Calculated properties

Task: estimate the DFT-HSE06 result for CdZn₃S₂Te₂ [Pm].
Answer: theoretical width of the largest electronic gap close to E_F 1.323 eV and theoretical HOMO-LUMO energy gap ΔE_HL 1.323 eV

Q: What does DFT-HSE06 give for a Sb-for-Cd substitution (site 5 of 5) in Cd₅Zn₅S₈Te₂ [P1] (site fraction 1/10) (remark: doubtful)?
A: The theoretical width of the largest electronic gap close to E_F is 0.954 eV.